Simulation summary

r2SCAN+rVV10 run on CrThO10I2 (P212121) finished: theoretical band gap = 2.9 eV
HSE06 hybrid DFT run on thulium scandium sulfide (TmScS3) (R32) (remark: 4f levels left out) finished: theoretical band gap = 2.9 eV
r2SCAN meta-GGA run on titanium nickel arsenide (TiNiAs) (P63mc) finished: theoretical band gap = 0.0 eV
DFT (PBE) run on Pd-Sn compound Pd3Sn2 (Pnma) finished: theoretical band gap = 0.0 eV [lab value: Pd3Sn2 (phase not stated): band gap = 0 eV (a metal, no gap)]
HSE06 hybrid DFT run on orthorhombic AlLuO3 finished: theoretical band gap = 7.9 eV
HSEsol run on barium copper thorium telluride (BaCu2ThTe4) (Cm) finished: theoretical band gap = 1.2 eV
r2SCAN meta-GGA run on potassium nickel vanadium fluoride (K2NiVF6) (Fm-3m) finished: theoretical band gap = 0.5 eV
r2SCAN+rVV10 run on barium yttrium aluminum selenide (Ba2YAlSe5) (P21/m) finished: theoretical band gap = 1.5 eV